Calculations on monoclinic Sr2YNpS6 (P2_1/c) with r2SCAN+rVV10 yield a heat of formation of -2.10 eV atom⁻¹.
Calculations on monoclinic Cu3Co9O16 (Cm) with r2SCAN+U yield a heat of formation of -1.14 eV atom⁻¹.
With DFT-r2SCAN, we obtain for rhombohedral SrPd2Sn (R-3m) a heat of formation of -0.73 eV atom⁻¹.
With r2SCAN+rVV10, we obtain for triclinic C9H7IN2O (P-1) a heat of formation of -0.06 eV atom⁻¹.
Calculations on monoclinic BiBr2Cl (C2/m) with r2SCAN+rVV10 yield a heat of formation of -0.94 eV atom⁻¹.
Calculations on Rb3Y2PuO6 (C2/m) with r2SCAN+U yield a heat of formation of -2.93 eV atom⁻¹.
Calculations on triclinic SrNpO2(SeO3)2 (P-1) with DFT-r2SCAN yield a heat of formation of -2.08 eV atom⁻¹.
With r2SCAN+rVV10, we obtain for monoclinic SrBiCuTe3 (P2_1/m) a heat of formation of -0.76 eV atom⁻¹.
With r2SCAN+rVV10, we obtain for monoclinic C7H13IO5 (C2) a heat of formation of -0.44 eV atom⁻¹.
Calculations on orthorhombic Sc2Ni3Ge5 (Cmc2_1) with DFT-r2SCAN yield a heat of formation of -0.52 eV atom⁻¹.
With r2SCAN+rVV10, we obtain for monoclinic Ca2ZnSbAs (P2_1/m) a heat of formation of -0.99 eV atom⁻¹.
With r2SCAN+U, we obtain for Ag6NpCl12 (R-3) a heat of formation of -0.97 eV atom⁻¹.
With DFT-r2SCAN, we obtain for Ba4CeRh3O12 (C2/m) a heat of formation of -2.28 eV atom⁻¹.
Calculations on rhombohedral Zn3FeInO6 (R3m) with r2SCAN+U yield a heat of formation of -1.75 eV atom⁻¹.
Calculations on trigonal K3ZnNi2F9 (P-3m1) with r2SCAN+U yield a heat of formation of -2.73 eV atom⁻¹.
Calculations on orthorhombic CaY2Pt (Cmcm) with DFT-r2SCAN yield a heat of formation of -0.66 eV atom⁻¹.
Calculations on monoclinic La2Cu3Zn2 (C2/m) with DFT-r2SCAN yield a heat of formation of -0.22 eV atom⁻¹.
Calculations on monoclinic Ca2GaTcO6 (P2_1/c) with DFT-r2SCAN yield a heat of formation of -2.46 eV atom⁻¹.
With DFT-r2SCAN, we obtain for K2AgPbF8 (P-1) a heat of formation of -2.25 eV atom⁻¹.
With DFT-r2SCAN, we obtain for monoclinic Sr2BiPdO6 (P2_1/c) a heat of formation of -1.80 eV atom⁻¹.
Calculations on WTeSe (P-3m1) with r2SCAN+rVV10 yield a heat of formation of -0.32 eV atom⁻¹.
Calculations on tetragonal Ca2AgGa3Al4 (P-4m2) with DFT-r2SCAN yield a heat of formation of -0.36 eV atom⁻¹.
Calculations on Ag2InGaSe4 (I-4) with r2SCAN+rVV10 yield a heat of formation of -0.51 eV atom⁻¹.
With DFT-r2SCAN, we obtain for tetragonal Y2AgZn4Al3 (P-4m2) a heat of formation of -0.38 eV atom⁻¹.
Calculations on cubic Ca6In2NF (Fm-3m) with DFT-r2SCAN yield a heat of formation of -1.22 eV atom⁻¹.
With r2SCAN+rVV10, we obtain for monoclinic Sr2HgO2I2 (C2/m) a heat of formation of -2.01 eV atom⁻¹.
Calculations on PtSn5Se4 (I4/mmm) with r2SCAN+rVV10 yield a heat of formation of -0.40 eV atom⁻¹.
Calculations on YSc2MgCu4 (R-3m) with DFT-r2SCAN yield a heat of formation of -0.19 eV atom⁻¹.
With r2SCAN+rVV10, we obtain for RbLuCuTe3 (Cmcm) a heat of formation of -1.04 eV atom⁻¹.
With r2SCAN+rVV10, we obtain for Ca3Au2Bi2 (Cmmm) a heat of formation of -0.86 eV atom⁻¹.
Calculations on tetragonal La4Rh3Ga16 (P4/mmm) with DFT-r2SCAN yield a heat of formation of -0.68 eV atom⁻¹.
Calculations on monoclinic MnGeSe3 (P2_1/m) with r2SCAN+rVV10 yield a heat of formation of -0.49 eV atom⁻¹.